Simulation summary

Task: estimate the r2SCAN meta-GGA result for V_O + H near the interface of m-HfO2(001) on amorphous SiO2 (0.6 Å into the a-SiO2 from interface 1) (remark: one site in one model; the passivant doesn't stay bonded at the defect; a nearby site is lower; a lower state of another sort isn't counted; includes a wider rearrangement of the stack; not checked against measurements).
Answer: binding energy (positive if bound) relative to interstitial H 3.2 Å into the amorphous SiO2 (Fermi level at the VBM of monoclinic HfO2) -1.22 eV